Computed values

Compound  System  Functional  Remark  Result
product complex (PC) for NbF<sub>5</sub> + HCl → NbClF<sub>4</sub> + HF (protolysis, gas phase)  singlet state  ωB97M-V//ωB97X-D3(BJ)  not checked against measurements  enthalpy minus the summed enthalpies of the isolated reactants, all at 298 K 1.2 kJ/mol
the gas-phase reaction GaF3(SMe2) → GaF3 + Me2S  -  PBE0-D3(BJ)  this method missed its lab check  reaction enthalpy for bond cleavage at 298 K 129.6 kJ/mol; molar reaction entropy Δ_rS_m at 298 K and 1 bar 146 J/(mol K)